Calculated properties

compound	symmetry	method	volume-normalised absorption cross-section of a small spherical particle in water over 400–700 nm [μm²/μm³]	volume-normalised absorption cross-section of a small spherical particle in water over 700–1350 nm [μm²/μm³]
Ag₂SbS₃	Imm2	r²SCAN+rVV10	12	5.8
LaEuCoH₆	F4̄3m	r²SCAN	14	7.3
Sr₃Pd₂Sn₄	C2/m	r²SCAN	16	3.6
MgTiNiIr	F4̄3m	r²SCAN	12	6.1
La₂IrAgGa	P2₁/m	r²SCAN	18	5.8
VRh₆Pd	P4/mmm	r²SCAN	6.6	1.9
Gd₃In	Pm3̄m	r²SCAN	22	4.9
V₃W₁₃	Amm2	r²SCAN	11	4.2
Pd₈Zn₂Bi	C2/m	r²SCAN	19	4.6
YZrNi₈B₂	P6/mmm	r²SCAN	16	4.0
Mg3Zn13	Amm2	r²SCAN	5.8	0.63
NdZn5	P6/mmm	r²SCAN	11	5.4